[PBEsol ΔSCF on r²SCAN+rVV10 geometries] adsorbate-free Cu(111), surface Cu atom (bonded to 9 Cu, and to S of the adsorbate; 0.1 Å above the adsorbate-free surface's top heavy atom) beside intact adsorbed EtSH, adsorbate coverage of 1.14 per nm² (remark: its lab check passed, but had no case like this): Fermi-referenced Cu 2p3/2 XPS binding energy calibrated to a single measured peak = 932.80 eV, Cu 2p3/2 core-level shift with respect to the substrate line = -0.01 eV